Simulation summary

[DD-r2SCAN] monoclinic O2Zr (P21/c), C_{i}, lowest-energy configuration for each charge state (remark: not checked against measurements): P_min (q = +4, E_F at VBM), lowest principal value of the elastic dipole tensor P_ij (P > 0 for expansion) = 9.3 eV, elastic dipole P_mid (intermediate eigenvalue, positive for outward expansion of the crystal), charge +4, E_F = VBM = 12.4 eV, highest elastic dipole principal value for the defect with charge +4, Fermi level at the top of the valence band (expansion positive) = 26.1 eV
[optB88-vdW//rev-vdW-DF2] reaction AlH(CH3)2Br* + ScBr2* → Al(CH3)2Br* + ScHBr2* on the Al/Sc-terminated Al3Sc(111) surface (remark: this method puts whole depositions too far uphill): reaction energy with each species adsorbed separately = -0.13 eV